ordered Si0.5Ge0.5 (R-3m) (+2% [11-20] uniaxial strain) was studied in GFN1-xTB (tight binding), where its E_strain equals 3.020 meV/atom and its uniaxial stress (+ tensile, − compressive) equals 2.047 GPa. Within PBEsol, Br5 Cs1 I1 Pd1 Rb1 (Imm2) (+3% [010]/[100] shear strain) is found to have an E_strain of 0.614 meV/atom and a stress in shear of 0.199 GPa. Mo1 W5 (Cmmm) (-3% strain along [100], no Poisson relaxation) was studied in PET-OMat-S (machine-learned potential), where its E_strain equals 23.27 meV/atom and its uniaxial stress (+ tensile, − compressive) equals -15.88 GPa. Within LDA, a sheet of Zr2SnPtSe8 (+1.6% uniaxial strain along a shortest lattice vector) is found to have an E_strain of 1.153 meV/atom and a σ_2D (uniaxial, tensile positive) of 0.674 N/m. Co1 Fe15 (Pm-3m) (+1% [001] uniaxial strain) was studied in MACE-MPA-0 (machine-learned potential), where its E_strain equals 0.656 meV/atom and its uniaxial stress (+ tensile, − compressive) equals 1.752 GPa. Within rVV10, As1 B2 N1 (C2/m) ((001)-plane biaxial strain: -2%) is found to have an E_strain of 7.223 meV/atom and an average in-plane stress (tensile positive) of -4.815 GPa. Al2PAs (R3m) (+3% uniaxial strain along [0001]) was studied in GFN1-xTB (tight binding), where its E_strain equals 6.529 meV/atom and its uniaxial stress (+ tensile, − compressive) equals 3.241 GPa. In4Se3S (Cm) (+3% biaxial strain in the (100) plane, other dimensions held) was studied in PBE+D3(BJ) (remark: doubtful), where its E_strain equals 12.92 meV/atom. 4H-germanium ((0001)-plane biaxial strain: +4.5%) was studied in PBEsol, where its E_strain equals 38.12 meV/atom and its average in-plane stress (tensile positive) equals 5.917 GPa. Within PBE, Ag1 In1 (P-6m2) ((11-20) biaxial strain, ε_∥ = +2%, ε_⊥ = 0) (remark: doubtful) is found to have an E_strain of 6.372 meV/atom. Zn3P2 (zinc phosphide) (Ia-3) ((001)-plane biaxial strain: +1%) was studied in PET-MAD-S 1.6+D3(BJ) (machine-learned potential), where its E_strain equals 1.171 meV/atom and its average in-plane stress (tensile positive) equals 1.062 GPa. Within PBEsol, alpha-cristobalite silica (P41212) ((001)-plane biaxial strain: +1.5%) is found to have an E_strain of 0.543 meV/atom and an average in-plane stress (tensile positive) of 0.745 GPa. Within PBE, ordered Hg0.5Zn0.5Te (P3m1) ((0001)-plane biaxial strain: +1.5%) is found to have an E_strain of 3.189 meV/atom and an average in-plane stress (tensile positive) of 1.047 GPa. As4 In6 P1 Sb1 (P3m1) (+2.4% strain along [0001], no Poisson relaxation) was studied in PBE, where its E_strain equals 4.538 meV/atom and its uniaxial stress (+ tensile, − compressive) equals 2.130 GPa. Within SevenNet-0 (machine-learned potential), H3 Mn1 Na1 (Pm-3m) ((111)-plane biaxial strain: +1.5%) (remark: not the ground state) is found to have an E_strain of 1.160 meV/atom and an average in-plane stress (tensile positive) of 1.344 GPa. Within PBEsol, ordered Sn0.5Ge2.5N4 (Pm) (+3.6% [001]/[010] shear strain) is found to have an E_strain of 3.124 meV/atom and a stress in shear of 2.120 GPa. Bi3 Li1 Se6 Tl2 (C2/m) ((010)-plane biaxial strain: +1.5%) was studied in PET-OMat-S (machine-learned potential), where its E_strain equals 2.474 meV/atom and its average in-plane stress (tensile positive) equals 0.887 GPa. Ti2CN (P4/mmm) (+3% biaxial strain in the (001) plane) was studied in LDA (VWN) (remark: doubtful: it includes the strain energy of another functional's geometry), where its E_strain equals 52.12 meV/atom. Within PET-OMAD-S (machine-learned potential), Ag1 Al1 Co1 (I4mm) (+0.8% [001] uniaxial strain) is found to have an E_strain of 0.168 meV/atom and a uniaxial stress (+ tensile, − compressive) of 0.609 GPa. Within PET-MAD-S 1.6 (machine-learned potential), Mo1 Nb1 Si6 W1 (Fmm2) ((001)-plane biaxial strain: +1.6%) is found to have an E_strain of 10.09 meV/atom and an average in-plane stress (tensile positive) of 7.114 GPa. Within PET-OMat-S (machine-learned potential), ordered Hf0.5Ti0.5Si2 (Amm2) (+1.5% [100] uniaxial strain) is found to have an E_strain of 2.202 meV/atom and a uniaxial stress (+ tensile, − compressive) of 2.996 GPa. B20 CoSi (P213) (-1% uniaxial strain along [001]) was studied in MACE-MPA-0 (machine-learned potential), where its E_strain equals 1.116 meV/atom and its uniaxial stress (+ tensile, − compressive) equals -3.364 GPa. m-hafnia (+5.4% [100]/[010] shear strain) was studied in PBE, where its E_strain equals 13.89 meV/atom and its stress in shear equals 6.995 GPa. Within SevenNet-0 (machine-learned potential), BaTi2O5 (barium dititanate) (C2/m) ((001)-plane biaxial strain: +3%) is found to have an E_strain of 15.09 meV/atom and an average in-plane stress (tensile positive) of 6.029 GPa.